{"compound": "tetragonal intermetallic Mg5Sc3", "space_group": "I4/mmm", "method": "DFT-LDA", "D(E) averaged from about 0.2 eV below to about 0.2 eV above EF [states/eV per atom]": 0.941}
{"compound": "orthorhombic cesium scandium fluoride (CsSc2F7)", "space_group": "Cmmm", "system": "neutral F interstitial, periodic cell with 30 atoms", "method": "WC", "computed max. energy gap near EF [eV]": 4.559, "computed occupied-unoccupied gap [eV]": 1.098}
{"compound": "tetragonal yttrium germanide (Y3Ge2)", "space_group": "P4/mbm", "system": "(101) surface plane, 3.7 Å slab", "method": "HSE06 hybrid DFT", "D(E) averaged from about 0.2 eV below to about 0.2 eV above EF [states/eV per atom]": 0.758}
{"compound": "cubic tin telluride (SnTe2)", "space_group": "Pa-3", "system": "Se replacing Te, sublattice concentration 1/16", "method": "DFT (PBEsol)", "ΔE_sub [eV]": -0.36}
{"compound": "monoclinic Ga6PSb5", "space_group": "C2", "method": "DFT (PBEsol)", "bulk modulus B0 [GPa]": 56}
{"compound": "monoclinic intermetallic Ca4PtAu", "space_group": "C2/c", "system": "(001) surface plane, 10.9 Å slab", "method": "HSE06 hybrid DFT", "computed band gap [eV]": 0.00}
{"compound": "hexagonal titanium aluminum nitride (Ti2AlN)", "space_group": "P6_3/mmc", "method": "MS-PBEl", "remark": "doubtful: it includes the strain energy of another functional's geometry", "E_f [eV atom⁻¹]": -1.16}
{"compound": "orthorhombic intermetallic Ti6VRh5", "space_group": "Cmmm", "method": "r²SCAN+SOC", "remark": "doubtful: it includes the strain energy of another functional's geometry", "E_f [eV atom⁻¹]": -0.74}
{"compound": "monoclinic tungsten molybdenum sulfide (WMo2S6)", "space_group": "Cm", "system": "sheet, 1L", "method": "mBEEF", "computed band gap [eV]": 1.66}
{"compound": "triclinic barium strontium indium arsenide (Ba2SrIn2As4)", "space_group": "P-1", "method": "DFT (PBEsol)", "computed occupied-unoccupied gap [eV]": 0.053}
{"compound": "cubic cesium sodium chromium fluoride (Cs2NaCrF6)", "space_group": "Fm-3m", "system": "(110) surface plane, 6.1 Å slab", "method": "r²SCAN+rVV10", "net spin moment [Bohr magnetons per atom]": 0.30}
{"compound": "trigonal hafnium platinum selenide (HfPt3Se8)", "space_group": "P-3m1", "system": "neutral Se vacancy (site 4 of 4), 36-atom simulation cell, with respect to the elemental phases", "method": "rev-vdW-DF2", "formation enthalpy [eV]": 1.86}
{"compound": "monoclinic Zn2Ge2P3Sb", "space_group": "C2", "method": "PET-OMat-S (machine-learned potential)", "G_Hill [GPa]": 40.53, "Young's modulus (Voigt–Reuss–Hill average) [GPa]": 100.1, "Γ-point frequency of the computational cell's topmost phonon branch [1/cm]": 352.1, "Poisson's ratio (Voigt–Reuss–Hill average)": 0.234, "longitudinal wave velocity of the polycrystalline aggregate [km s⁻¹]": 5.082, "polycrystalline transverse sound velocity [km s⁻¹]": 2.993}
{"compound": "orthorhombic Nb10Se3O", "space_group": "Amm2", "method": "HSE06+D3(BJ)", "D(E) averaged from about 0.4 eV below to about 0.4 eV above EF [states/eV per atom]": 0.511}
{"compound": "orthorhombic intermetallic W3Mo2", "space_group": "Fmmm", "method": "r²SCAN+rVV10", "D(E) averaged from about 0.2 eV below to about 0.2 eV above EF [states/eV per atom]": 0.468}
{"compound": "MgScPd6", "space_group": "P4/mmm", "system": "neutral Mg-on-Pd antisite (next to 8 Pd and 4 Sc), 32-atom cell", "method": "BEEF-vdW", "D(E) averaged from about 0.4 eV below to about 0.4 eV above EF [states/eV per atom]": 0.685}
{"compound": "rhombohedral La8AsTe4S3", "space_group": "R-3m", "system": "O replacing S, sublattice concentration 1/6", "method": "mBEEF", "D(E) averaged from about 0.4 eV below to about 0.4 eV above EF [states/eV per atom]": 0.440}
{"compound": "trigonal intermetallic Pt2ZnGa2", "space_group": "P-3m1", "method": "optB86b-vdW", "D(E) averaged from about 0.4 eV below to about 0.4 eV above EF [states/eV per atom]": 0.314}
{"compound": "orthorhombic intermetallic PtAu3", "space_group": "Pmm2", "system": "neutral Au vacancy (site 1 of 3), Pt-rich case, periodic cell with 32 atoms", "method": "r2SCAN meta-GGA", "formation enthalpy [eV]": 0.40}
{"compound": "orthorhombic SrCaIrPtSn4", "space_group": "Amm2", "method": "SevenNet-l3i5 (machine-learned potential)", "G_Hill [GPa]": 14.59, "Young's modulus (Voigt–Reuss–Hill average) [GPa]": 40.45, "Γ-point frequency of the computational cell's topmost phonon branch [1/cm]": 144.7, "mixing enthalpy with respect to Amm2 Sr2IrPtSn4 and Amm2 Ca2IrPtSn4 [meV atom⁻¹]": -0.953, "Poisson's ratio (Voigt–Reuss–Hill average)": 0.386, "longitudinal wave velocity of the polycrystalline aggregate [km s⁻¹]": 3.053}
{"compound": "rhombohedral manganese cobalt aluminum germanide (Mn2Co4AlGe)", "space_group": "R-3m", "system": "Cd replacing Mn, sublattice concentration 1/8", "method": "WC", "remark": "doubtful: it includes the strain energy of another functional's geometry", "ΔE_sub [eV]": 2.18}
{"compound": "cubic LiCa4B3N6", "space_group": "Im-3m", "system": "Ge replacing B, sublattice concentration 1/6", "method": "r2SCAN meta-GGA", "unit cell dimension a [Å]": 7.200, "⟨d⟩ from the doped site to its 2 NNs [Å]": 1.726, "volumetric strain based on volume per atom [%]": 4.437}
{"compound": "orthorhombic zinc aluminum gallium selenide (ZnAlGaSe4)", "space_group": "Imma", "method": "evGW0@PBEsol", "computed band gap [eV]": 1.33}
{"compound": "trigonal intermetallic Mg4Rh2Ag3", "space_group": "P-3m1", "system": "(10-10) surface plane, 7.7 Å slab", "method": "HSE06 hybrid DFT", "D(E) averaged from about 0.2 eV below to about 0.2 eV above EF [states/eV per atom]": 0.266}